DFT results

Compound & Space group & Functional & Maximum p-type power factor (direction-averaged, from a model fitted to full matrix elements) [μW/(cm K²)] \\
\hline
Mg2SnSiN4 & I-42m & a model fitted to full electron-phonon transport (PBEsol, on bands fitted to HSE06's) & 13 \\
chalcopyrite ZnGeP$_{2}$ & - & a model fitted to full electron-phonon transport (PBEsol, on bands fitted to HSE06's, with spin-orbit coupling) & 22 \\
zinc-blende BeSe & F$\bar{4}$3m & a model fitted to full electron-phonon transport (PBEsol, on bands fitted to HSE06's, with spin-orbit coupling) & 24 \\
tetragonal BeCd$_{4}$Te$_{5}$ & I$\bar{4}$ & a model fitted to full electron-phonon transport (PBEsol, on bands fitted to HSE06's, with spin-orbit coupling) & 14 \\